Simulation summary

[r2SCAN] Sr2Ir2InSi [P4mm]: ρλ product along [001] = 24.12 10⁻¹⁶ Ω m²
[HSE06] CoB2O4 [C2/c] (remark: not the ground state; doubtful: the run may have ended in a false, metastable or unconverged electronic or spin state; without LO-TO splitting): highest-frequency Γ mode without LO–TO splitting = 1132 1/cm
[DD-RSH-CAM] ordered In0.75Al0.25P0.75As0.25 [Amm2]: calculated band gap = 1.71 eV
[PET-OMat-S (machine-learned potential)] K2RhO2F [P-3m1]: lowest zone-centre optic mode frequency (negative when imaginary) = 94.54 1/cm, directionally averaged lattice thermal conductivity κ_L at 300 K = 8.144 W/(m·K), phonon thermal conductivity κ_ph in the plane normal to c at 300 K = 10.13 W/(m·K), c-axis phonon thermal conductivity κ_ph at T = 300 K = 4.163 W/(m·K), average lattice thermal conductivity of the isotopically pure crystal at 300 K = 8.226 W/(m·K)
[SOGGA11] ordered RhCd0.5Hg1.5 [Cmmm], uniaxial strain ε = +3% along [010]: cell volume per atom = 18.7 Å³ per atom
[HSE06] ordered Hf0.25Zr0.75Ta0.5Nb0.5Ge [C2]: density of states N(E) averaged over approximately E_F ± 0.4 eV = 0.390 states/eV per atom, alloy formation enthalpy from the Immm parent compounds Zr2TaNbGe2 and Hf2TaNbGe2 = 0.202 meV per atom
[optB88-vdW] SrMg2Bi2 [I4/mmm] (remark: doubtful: the gap is so narrow that the bands may be crossed or inverted): calculated band gap = 0.11 eV
[HSE03+SOC] Y3SbBi2 [P-3m1]: calculated band gap = 0.00 eV
[PBEsol] Fr2LiScBr2Cl4 [I4/mmm]: θ_D from elastic constants = 166.9 K
[PBEsol] Bi5SbO8S [P1]: B_0 = 19 GPa
[PBEsol] GaSb, P = 1 GPa: a-axis length = 6.074 Å, crystal density = 5.676 g/cm^3, average nearest-neighbour interatomic distance = 2.630 Å, minimum first-shell coordination distance d_min of Sb = 2.630 Å, largest Sb–ligand distance in the first coordination shell = 2.630 Å, ΔV/V_0 = -1.870 % [experimental value: GaSb (F-43m) at ambient pressure: a = 6.09 Å (single crystal, 300 K), density = 5.61 g/cm³ (300 K)]
[r²SCAN+D3(BJ)-ATM] ordered BaSe0.25S0.5Te0.25 [Pmmm]: cell volume per atom = 36.4 Å³ per atom
[r²SCAN+rVV10] coloradoite (HgTe), uniaxial strain ε = -1% along [111]: strain energy per atom = 0.501 meV per atom, uniaxial stress (tension positive) = -0.483 GPa
[PBE0+SOC] Cd2ScBiO6 [R3]: calculated band gap = 3.50 eV
[LDA] Ca2WSeO8 [I-4]: alloy formation enthalpy from the I41/a parent compounds CaWO4 and CaSeO4 = -3.173 meV per atom
[PBEsol] MgZn8 [I4/mmm]: lowest zone-centre optic mode frequency (negative when imaginary) = 63.49 1/cm
[r2SCAN] Zn3V2O8 [P-1], P = 5 GPa (remark: without LO-TO splitting): highest-frequency Γ mode without LO–TO splitting = 916 1/cm
[LDA] HfTaNb7 [Cm]: calculated band gap = 0.00 eV
[PBEsol] Rh4IrAl5 [P4/mmm]: heat of formation = -1.06 eV atom⁻¹
[DSH] CaAlSnH [P3m1]: calculated band gap = 0.79 eV
[PBEsol] InAlPAs [Pmm2], -1.5% uniaxial strain along [001]: cell volume per atom = 23.9 Å³ per atom
[HSE06] Co3Ga2Al [P4/mmm]: heat of formation = -0.20 eV atom⁻¹
[HSE06] MgSnZn2O4 [Pmm2]: calculated minimum direct energy gap = 2.225 eV
[r2SCAN] NaCdGaTe3 [Cm] (remark: doubtful): mean electronic dielectric constant ε_∞ = 6.628, n_avg (long-wavelength limit, mean over directions) = 2.574